DFT results

HSE06 on r2SCAN geometries predicts that an O atom (bonded to 3 In; 3.19 Å from the defect) at an O vacancy holding one H (charge +1; as H on metal; the missing O was bonded to 3 In and 1 Ga; nearest metals In at 2.0 Å, In at 2.1 Å, Ga at 2.4 Å, In at 2.6 Å and In at 3.8 Å) in amorphous indium-gallium oxide (1:1 In:Ga) (remark: such values missed their lab check; a learned potential made the glass) has a quadrupole coupling C_Q of ¹⁷O of 5.05 MHz. DFT-PBEsol predicts that Pd migration by the interstitial mechanism in 3C-SiC in F-43m (path: the lowest for long-range travel, charge +1) (remark: not checked against measurements) has a lowest principal value of the saddle's elastic dipole less the ground state's orientation average (positive if it expands the crystal) of -6.9 eV, a middle principal value of the saddle's elastic dipole less the ground state's orientation average (positive if it expands the crystal) of -4.2 eV and a highest principal value of the saddle's elastic dipole less the ground state's orientation average (positive if it expands the crystal) of 11.2 eV.